DFT results

Calculations on TiV2Au (Ama2) with DFT (r2SCAN) yield a (ρλ)_max (worst transport axis) of 21.7 ×10⁻¹⁶ Ω m².
Calculations on PdPt3In2Te6 (P-3m1) with r²SCAN+rVV10 yield a (ρλ)_max (worst transport axis) of 40.3 ×10⁻¹⁶ Ω m².
Calculations on Y2Pt4Ge3Si (P-4m2) with DFT (r2SCAN) yield a (ρλ)_max (worst transport axis) of 21.6 ×10⁻¹⁶ Ω m².
Calculations on YHf2P3 (Immm, No. 71) with DFT (r2SCAN) yield a (ρλ)_max (worst transport axis) of 16.7 ×10⁻¹⁶ Ω m².
Calculations on Pd6Cu5Ge (Cmmm, No. 65) with DFT (r2SCAN) yield a (ρλ)_max (worst transport axis) of 20.6 ×10⁻¹⁶ Ω m².
Calculations on CaAu2SnGe (P4/nmm, No. 129) with DFT (r2SCAN) yield a (ρλ)_max (worst transport axis) of 14.5 ×10⁻¹⁶ Ω m².
Calculations on Fe3Rh12Ga (P4/mmm, No. 123) with DFT (r2SCAN) yield a (ρλ)_max (worst transport axis) of 13.8 ×10⁻¹⁶ Ω m² and a charge-current spin polarization Pj of 4 %.
With DFT (r2SCAN), we obtain for Sc6BiP2Te3 (C2/m, No. 12) a (ρλ)_max (worst transport axis) of 71.3 ×10⁻¹⁶ Ω m².